DFT results

Q: What does r2SCAN meta-GGA give for Ir$_2$AlGe$_2$ (space group P$\bar{3}$m1)?
A: The E$_f$ is -0.41 eV atom⁻¹.

Task: estimate the rev-vdW-DF2 result for InSbTe$_3$ (space group R3m).
Answer: E$_f$ -0.18 eV atom⁻¹

Q: What does r2SCAN meta-GGA give for Y2Co5B4 (space group Fmmm)?
A: The E$_f$ is -0.45 eV atom⁻¹.

Task: estimate the r2SCAN meta-GGA result for ThTaC2 (space group Pnma).
Answer: E$_f$ -0.60 eV atom⁻¹

Q: What does r2SCAN meta-GGA give for DyMnGe (space group Pnma)?
A: The E$_f$ is -0.71 eV atom⁻¹.

Q: What does r2SCAN meta-GGA give for Sr$_3$Zn$_4$Ge$_4$ (space group Immm)?
A: The E$_f$ is -0.53 eV atom⁻¹.

Q: What does HSE06 hybrid DFT give for LiCr$_3$O$_8$ (space group C2/m)?
A: The E$_f$ is -1.72 eV atom⁻¹.

Q: What does r2SCAN meta-GGA give for CoAsS (cobalt sulfarsenide) (space group Pmn2$_1$)?
A: The E$_f$ is -0.48 eV atom⁻¹.